Task: estimate the vdW-DF3-opt1 result for NbV2C2 in R-3m.
Answer: density of states N(E) averaged over approximately EF ± 0.2 eV 0.523 states/eV per atom

Q: What does r2SCAN+rVV10 give for RhAuSn2 in P-3m1?
A: The density of states N(E) averaged over approximately EF ± 0.2 eV is 0.406 states/eV per atom, the unscreened plasma energy averaged over polarisation directions is 6.970 eV, the basal-plane Drude plasma energy ħω_p is 7.706 eV, the Drude plasma frequency for light polarized along c is 5.194 eV, the product of resistivity and electron mean free path, averaged over directions is 10.22 10⁻¹⁶ Ω m² and the basal-plane resistivity scaling figure of merit (ρ0λ) is 8.372 10⁻¹⁶ Ω m².

Task: estimate the DFT-HSE06 result for ReWS2Se2 in Cm.
Answer: density of states N(E) averaged over approximately EF ± 0.2 eV 0.310 states/eV per atom

Task: estimate the DFT-HSE06 result for CuAg in P4/nmm (remark: doubtful: the k-mesh, or the interpolation on it, may be too coarse).
Answer: density of states N(E) averaged over approximately EF ± 0.2 eV 0.224 states/eV per atom and mean carrier speed at the Fermi energy 12.17 10⁵ m/s

Q: What does DFT (LDA) give for L21 TiCu2Al (-1.5% axial strain in the [110] direction)?
A: The density of states N(E) averaged over approximately EF ± 0.2 eV is 0.404 states/eV per atom, the mean carrier speed at the Fermi energy is 5.126 10⁵ m/s, the energy relative to the unstrained structure is 1.463 meV atom⁻¹ and the uniaxial stress (+ tensile, − compressive) is -2.561 GPa.

Task: estimate the revTPSS result for TaRuO4 in Cmmm.
Answer: density of states N(E) averaged over approximately EF ± 0.2 eV 0.447 states/eV per atom, degree of spin polarisation around EF -54.35 % and largest local spin magnetic moment μ_spin 0.804 μB

Q: What does AM05 give for BaCaZn2Pb2 in P-3m1?
A: The density of states N(E) averaged over approximately EF ± 0.2 eV is 0.256 states/eV per atom.

Task: estimate the DFT-PBEsol result for WAg2Ni in Pmmm.
Answer: density of states N(E) averaged over approximately EF ± 0.2 eV 0.831 states/eV per atom, mean carrier speed at the Fermi energy 3.105 10⁵ m/s, unscreened plasma energy averaged over polarisation directions 4.689 eV and product of resistivity and electron mean free path, averaged over directions 9.376 10⁻¹⁶ Ω m²

Task: estimate the DFT-PBEsol result for Ag3NiCu2Sn2 in Amm2.
Answer: density of states N(E) averaged over approximately EF ± 0.2 eV 0.400 states/eV per atom, VRH shear modulus G 31.00 GPa, VRH Young's modulus 85.68 GPa, VRH Poisson's ratio 0.382, longitudinal sound speed in the polycrystalline material 4.069 km/s and transverse wave speed cT in a polycrystalline solid 1.779 km/s

Q: What does DFT-PBEsol give for Pt3PdSi2 in C222?
A: The density of states N(E) averaged over approximately EF ± 0.2 eV is 0.303 states/eV per atom, the VRH shear modulus G is 65.89 GPa, the VRH Young's modulus is 179.6 GPa, the unscreened plasma energy averaged over polarisation directions is 6.994 eV, the product of resistivity and electron mean free path, averaged over directions is 10.58 10⁻¹⁶ Ω m² and the VRH Poisson's ratio is 0.363.

Q: What does DFT-HSE06 give for V4InSiC2 in P-6m2 (lattice parameters set to V4InGaC2 values)?
A: The density of states N(E) averaged over approximately EF ± 0.2 eV is 0.422 states/eV per atom.

Task: estimate the v2-sregTM result for Fe4Al3 in I4/mmm.
Answer: density of states N(E) averaged over approximately EF ± 0.2 eV 0.450 states/eV per atom, degree of spin polarisation around EF 3.89 % and largest local spin magnetic moment μ_spin 2.408 μB

Q: What does PBEsol+SOC give for BaY2Si6 in R-3m (remark: doubtful)?
A: The density of states N(E) averaged over approximately EF ± 0.2 eV is 0.519 states/eV per atom.

Q: What does DFT (LDA) give for ScPtAl in P-62m (lattice parameters set to ScPtGa values)?
A: The density of states N(E) averaged over approximately EF ± 0.2 eV is 0.681 states/eV per atom.

Task: estimate the DFT-HSE06 result for Ca6InGaO2 in Fm-3m (pressure: 4 GPa).
Answer: density of states N(E) averaged over approximately EF ± 0.2 eV 0.581 states/eV per atom

Task: estimate the DFT-PBEsol result for fluorite-type PtSn2 in Fm-3m.
Answer: density of states N(E) averaged over approximately EF ± 0.2 eV 0.348 states/eV per atom and mean carrier speed at the Fermi energy 8.784 10⁵ m/s